1. Si at the Σ3 (111)[1-10] symmetric tilt grain boundary in bcc W, interstitial, 5.75 solute atoms per nm²: PBEsol + Landauer transport (remark: the same calculation in r2SCAN missed its lab check on pure metals' clean boundaries; the solute changed the boundary's structure; may not be converged) additional specific resistance due to the solute 0.44 fΩ m², RA product 1.85 fΩ m², mean electron reflection probability 63.3 %, Landauer conductance per unit area 0.3414 ×10¹⁵ S/m²